Calculated properties

HfSiC2 (space group R3m), B substituting for Si, 1 in 7 by DFT (r2SCAN) → total spin moment per cell 1 Bohr magnetons, largest atomic spin magnetic moment 0.152 Bohr magnetons
orthorhombic Ga2InAs3 (010) surface (space group Cmc21), 3.5 Å thin film by DFT (r2SCAN) → electron affinity 3.4 eV
monoclinic MgCaH4 (space group P21/m) by DFT-PBE → ΔHf -0.3 eV atom⁻¹
trigonal Zn3MgO4 (11-20) surface (space group P3m1), 6.5 Å thin film by vdW-DF-C09 (remark: doubtful: it includes the strain energy of another functional's geometry) → E_surf 1.5 J m-2
cubic ThS (110) surface (space group Fm-3m), 10.0 Å thin film by r2SCAN+SOC (remark: doubtful: it includes the strain energy of another functional's geometry) → E_surf 1.3 J m-2
L21 InCo2Fe (110) surface, 8.3 Å thin film by PW91 (remark: doubtful: it includes the strain energy of another functional's geometry) → E_surf 1.6 J m-2
trigonal Hf2ScC3 (10-10) surface (space group P-3m1), 5.7 Å thin film by DFT-PBEsol → E_surf 3.9 J m-2
HfTiO4 (space group I-4m2), (100) surface, 7.8 Å film by DFT-PBE → E_vac − E_VBM 6.9 eV